## SnSiO4 (R-3m), at 8 GPa
r²SCAN+rVV10 results
remark: doubtful
directional harmonic mean hole mass ⟨1/mh*⟩⁻¹: 3.801 m₀

## Si2CO6 (C222)
DFT (LDA) results
remark: doubtful
directional harmonic mean hole mass ⟨1/mh*⟩⁻¹: 2.199 m₀

## In3Ga2Al2P7 (R3m)
DFT-PBE results
directional harmonic mean hole mass ⟨1/mh*⟩⁻¹: 0.248 m₀

## beta-trisilicon tetranitride (P63/m)
DFT-PBEsol results
directional harmonic mean hole mass ⟨1/mh*⟩⁻¹: 1.013 m₀

## rhombohedral cadmium zinc tin oxide (CdZnSn2O6) (R3), +1.5% (10-10) biaxial strain, out-of-plane dimension fixed
DFT (LDA) results
remark: doubtful
directional harmonic mean hole mass ⟨1/mh*⟩⁻¹: 2.546 m₀
elastic strain energy: 5.095 meV/atom

## rhombohedral BiFeO3 (R3c), +1% biaxial strain in the (0001) plane
DFT-PBE results
remark: doubtful: the k-points may have missed a band edge, or a crossing of bands
directional harmonic mean hole mass ⟨1/mh*⟩⁻¹: 3.637 m₀

## rhombohedral Li6TeO6 (lithium orthotellurate) (R-3), +3.6% (0001) biaxial strain, out-of-plane dimension fixed
DFT-PBEsol results
remark: doubtful
directional harmonic mean hole mass ⟨1/mh*⟩⁻¹: 7.003 m₀

## orthorhombic GeTi3O8 (Pmmm), at the lattice parameters of HfTi3O8
DFT-r2SCAN results
directional harmonic mean hole mass ⟨1/mh*⟩⁻¹: 2.000 m₀

## cubic TiO2 (titanium(IV) oxide) (Fm-3m), at the lattice parameters of ZrO2
DFT-PBEsol results
directional harmonic mean hole mass ⟨1/mh*⟩⁻¹: 0.556 m₀
measured: unstrained TiO2 (anatase, I41/amd): hole mass 0.8 m_e (298 K)

## Mg2CdZnS4 (Cm)
r²SCAN+D4 results
directional harmonic mean hole mass ⟨1/mh*⟩⁻¹: 0.619 m₀

## monoclinic magnesium cadmium tungsten oxide (MgCdW2O8) (P2), +3.6% strain along [001], no Poisson relaxation
MS2 results
remark: doubtful
directional harmonic mean hole mass ⟨1/mh*⟩⁻¹: 1.893 m₀

## monoclinic hafnium zirconium titanium oxide (HfZr2TiO8) (P2), at 1.5 gigapascals
DFT-PBE results
remark: doubtful
directional harmonic mean hole mass ⟨1/mh*⟩⁻¹: 2.876 m₀

## trigonal ordered GaTe0.25Se0.75 (P3m1), +1% strain along [0001], no Poisson relaxation
DFT-PBEsol results
directional harmonic mean hole mass ⟨1/mh*⟩⁻¹: 0.147 m₀

## YNbO4 (P-4m2)
DFT-PBEsol results
directional harmonic mean hole mass ⟨1/mh*⟩⁻¹: 1.338 m₀

## GeSiN2O (P21)
revPBE+D3(BJ)-ATM results
directional harmonic mean hole mass ⟨1/mh*⟩⁻¹: 1.860 m₀

## orthorhombic PbAs2S4 (Pnma), [001] axis strained uniaxially by -2.25%
DFT-PBE results
directional harmonic mean hole mass ⟨1/mh*⟩⁻¹: 0.837 m₀
elastic strain energy: 1.311 meV/atom
stress along the uniaxial loading direction (positive for tension): -0.777 GPa

## cubic rubidium lithium antimonide (RbLi2Sb) (Fm-3m)
SCAN results
directional harmonic mean hole mass ⟨1/mh*⟩⁻¹: 0.258 m₀

## monoclinic Zn2Ge2AsP3 (C2), at 3 gigapascals
PBE+D3 results
directional harmonic mean hole mass ⟨1/mh*⟩⁻¹: 0.191 m₀

## orthorhombic Ta2O5 (tantalum(V) oxide) (Pmm2), +1% equibiaxial strain in (001)
DFT-PBE results
directional harmonic mean hole mass ⟨1/mh*⟩⁻¹: 1.868 m₀
elastic strain energy: 2.579 meV/atom
mean in-plane stress σ∥ (positive = tensile): 3.600 GPa

## tetragonal KHF2 (potassium hydrogen fluoride) (I4/mcm), [100] axis strained uniaxially by +1.5%
DFT-r2SCAN results
remark: doubtful
directional harmonic mean hole mass ⟨1/mh*⟩⁻¹: 4.823 m₀

## SnGeO3 (C2/m), +0.75% biaxial strain in the (001) plane
r²SCAN+D3(BJ) results
directional harmonic mean hole mass ⟨1/mh*⟩⁻¹: 0.443 m₀

## ordered CdS0.5Se0.5, free-standing 2D crystal
DFT (LDA) results
directional harmonic mean hole mass ⟨1/mh*⟩⁻¹: 0.241 m₀

## cubic La2ZnTiO6 (lanthanum zinc titanate) (Fm-3m)
DFT-PBEsol results
remark: doubtful
directional harmonic mean hole mass ⟨1/mh*⟩⁻¹: 0.759 m₀

## Mg2Zn3O5 (R3m), -3% uniaxial strain along [0001], other dimensions held
vdW-DF-cx results
directional harmonic mean hole mass ⟨1/mh*⟩⁻¹: 0.819 m₀